compound	space group	functional	remark	result
monoclinic HfO2	-	r2SCAN + 3- and 4-phonon and isotope scattering	not checked against measurements; the host's anharmonic force constants fit less well than usual	average phonon scattering rate at 1.5 THz and 300 K 40 ns⁻¹; average phonon scattering rate at 2 THz and 300 K 61 ns⁻¹; average phonon scattering rate at 3 THz and 300 K 120 ns⁻¹; average phonon scattering rate at 4 THz and 300 K 180 ns⁻¹; average phonon scattering rate at 6 THz and 300 K 330 ns⁻¹; average phonon scattering rate at 8 THz and 300 K 670 ns⁻¹
wurtzite GaN	P63mc	PBEsol (partly with r2SCAN force constants) + 3- and 4-phonon and isotope scattering	not checked against measurements	average phonon scattering rate at 1 THz and 300 K 1.2 ns⁻¹; average phonon scattering rate at 1.5 THz and 300 K 2.4 ns⁻¹; average phonon scattering rate at 2 THz and 300 K 4.1 ns⁻¹; average phonon scattering rate at 3 THz and 300 K 13 ns⁻¹; average phonon scattering rate at 4 THz and 300 K 33 ns⁻¹; average phonon scattering rate at 6 THz and 300 K 29 ns⁻¹
β-Ga2O3	-	HSE06 (partly with r2SCAN force constants) + 3- and 4-phonon and isotope scattering	not checked against measurements	average phonon scattering rate at 1.5 THz and 300 K 49 ns⁻¹; average phonon scattering rate at 2 THz and 300 K 83 ns⁻¹; average phonon scattering rate at 3 THz and 300 K 170 ns⁻¹; average phonon scattering rate at 4 THz and 300 K 280 ns⁻¹; average phonon scattering rate at 6 THz and 300 K 380 ns⁻¹